Simulation summary

At the r²SCAN level, SrPt6P2 (Pa-3) shows a reflectance (λ = 450 nm) of 47 %, a reflectance (λ = 550 nm) of 48 %, a reflectance (λ = 633 nm) of 55 % and a reflectance (λ = 650 nm) of 55 %.

At the r²SCAN level, tetragonal ZrAgSn2 (P4/nmm) shows a zirconium 4d occupation number per atom of 3.2, a Zr 4d-band center vs. EF (occupied states) of -1.85 eV, a silver 4d occupation number per atom of 9.8, an Ag 4d-band center vs. EF (occupied states) of -5.04 eV, a tin 5s occupation number per atom of 1.4 and a Sn 5s-band center vs. EF (occupied states) of -7.50 eV.

According to r²SCAN, orthorhombic Zr2Au4Al3 (Cmce) has a site-projected magnetic moment of Zr of 0.22 Bohr magnetons.

At the r²SCAN level, tetragonal Mg4Ni3In8 (P-4m2) shows an ε2 at 0.5 eV excluding the intraband (Drude) term of 168, an ε2 at 0.75 eV excluding the intraband (Drude) term of 79, an ε2 at 1 eV excluding the intraband (Drude) term of 49, an ε2 at 1.25 eV excluding the intraband (Drude) term of 32, an ε2 at 1.5 eV excluding the intraband (Drude) term of 25 and an ε2 at 2 eV excluding the intraband (Drude) term of 16.

At the r²SCAN level, cubic MnCoRuGa (F-43m) shows an average Bader volume of Mn of 10.2 Å3, an average Bader volume of Co of 12.0 Å3, an average Bader volume of Ru of 16.9 Å3 and an average Bader volume of Ga of 11.6 Å3.

According to r²SCAN, orthorhombic Pd3Se (Cmcm) has a worst-axis ρ0λ of 17.8 ×10⁻¹⁶ Ω m².

At the r2SCAN+rVV10 level, In8Te12S3 (C2/c) shows a calculated lowest direct energy gap with spin–orbit effects of 1.24 eV.

According to HSE, tetragonal NdBi2O4Cl (P4/mmm) (remark: 4f levels left out) has a calculated lowest direct bandgap of 2.71 eV, a calculated Eg^SOC of 2.10 eV and a calculated lowest direct energy gap with spin–orbit effects of 2.58 eV.

At the r2SCAN+U level, Mn6(PO4)4·H2O (Cc) shows an energy above the ground-state hull of 0.0 meV atom⁻¹ and a density ρ of 3.63 g/cc.

According to r²SCAN, monoclinic Na2AgUS4 (P2/m) has an effective mass of electrons of 9.90 m_0.

At the HSE level, trigonal Ra3HfSn2O9 (P-3m1) shows a calculated Eg of 3.90 eV.

At the r²SCAN level, monoclinic Sc6Sb5As (C2/m) shows a Fermi-level density of states g(EF) in the presence of SOC of 0.14 per eV per atom.

According to r²SCAN, rhombohedral Hf2Co3Ir (R-3m) has a mean Bader effective charge QB of Hf of 1.55 e, a mean Bader effective charge QB of Co of -0.41 e and a mean Bader effective charge QB of Ir of -1.87 e.

According to HSE, rhombohedral Na8SnSi6O18 (R-3m) has a calculated Eg of 5.96 eV.

According to r²SCAN, cubic Sr2Au6Al (Fm-3m) has a CIE 1976 lightness of 86, a CIE a* of 0.00, a CIELAB b* of -4 and a metric chroma C*ab of 4.

At the r2SCAN+rVV10 level, Ag3PSe4 (I-42m) shows a valence-band separation Ev1 − Ev2 of 0.14 eV.